First-principles data

rev-vdW-DF2//r2SCAN+rVV10 predicts that the reaction O-InMe2* → O-In(CH2)* + CH4 (hydrogen transfer between ligands; following O-H* + InMe3 → O-InMe2* + CH4; the grafted In is bonded to one O and one OH of the surface) on OH-terminated α-cristobalite SiO₂(101), 4.9 single SiOH/nm² (lateral cell area of 1.63 nm²) (remark: not checked against measurements) has a reaction energy to separated products at the most favourable site found of 2.35 eV.